compound  space group  case  method  remark  result
WV8  I4/mmm, No. 139  -  r²SCAN+rVV10  -  N(E) within ~0.4 eV of E_F 1.408 states/eV per atom
Co7Pt  Fm-3m  -  PET-OMat-S (machine-learned potential)  -  isotropic shear modulus μ (Hill approximation) 94.13 GPa; Hill-averaged Young's modulus 239.1 GPa; elastic constant C11 245.9 GPa; elastic constant C12 136.9 GPa; elastic constant C44 135.7 GPa; max. Γ phonon freq. (computed cell) 263.9 cm⁻¹
La3SbO3  P-1, No. 2  germanium incorporated on the antimony sublattice (Ge_{Sb}), 1 out of 4  PBEsol  doubtful  computed largest gap near E_F 0.256 eV
Al3In2P5  Cm, No. 8  gallium incorporated on the aluminum sublattice (Ga_{Al}) (site 2 of 3), 1 out of 9  LDA  doubtful: it includes the strain energy of another functional's geometry  ΔE_sub 0.45 eV
CdSiP2  I-42d, No. 122  palladium incorporated on the cadmium sublattice (Pd_{Cd}), 1 out of 10  PBEsol  -  ΔE_sub 0.38 eV
Ga3InBa2Ge4  P-4m2, No. 115  neutral missing gallium atom (v_{Ga}) (5-fold site), 30-atom supercell  HSE06  -  N(E) within ~0.4 eV of E_F 0.260 states/eV per atom
NiCo3As3S5  R3, No. 146  neutral missing arsenic atom (v_{As}), 24-atom supercell  PBEsol  -  N(E) within ~0.4 eV of E_F 0.465 states/eV per atom; DOS spin polarization near E_F 2.38 %; M_tot per cell 0.527 μ_B; largest on-site spin moment 0.340 μ_B
NiSnSb  R-3m  Pb substituting for Sb, 1 in 8  PBEsol  -  lattice parameter a 4.426 Å; c-axis lattice parameter 21.80 Å; doped-site bond distance d_avg, averaged over the 4 nearest neighbours 2.795 Å; per-atom volume change ΔV/V_0 0.608 %
Y3Au2Ag  P4/mmm  -  r²SCAN  -  lattice parameter a 3.600 Å; c-axis lattice parameter 10.78 Å
NbHf3C2Si2  P3m1, No. 156  neutral niobium-on-hafnium antisite (Nb_{Hf}) (site 1 of 3), pure-element reservoirs, 32-atom supercell  PET-OMat-S (machine-learned potential)  -  E_form 0.58 eV
MnKF3(001) slab  P21/m, No. 11  film thickness 8.8 Å  PBEsol  not the ground state  net magnetization 1.00 μB per atom
Al6Ru  Cmcm, No. 63  magnesium incorporated on the ruthenium sublattice (Mg_{Ru}), 1 out of 4  PBEsol  -  ΔE_sub 4.03 eV